| Compound | Symmetry | System | Method | Remark | Result |
|---|---|---|---|---|---|
| diamond (C) | - | substitutional Hf impurity, spin state with total moment 1 μB for defect charge +1 and 0 μB for defect charge 0 | HSE06 | - | trap level Et − Ev (+1/0) 0.51 eV; donor ionization energy (+1/0) 4.79 eV |
| IrF6 | Pnma | - | optB88-vdW//rev-vdW-DF2 | open d shells are described poorly without a U; only collinear orders in a small cell were searched | total magnetic moment per formula unit 0.00 μ_B; highest magnetic moment on any atom 1.63 μ_B |